Computed values

PBEsol predicts that AlIn2Pd9 (space group Immm, orthorhombic) has an average volume per atom of 15 Å^3/atom.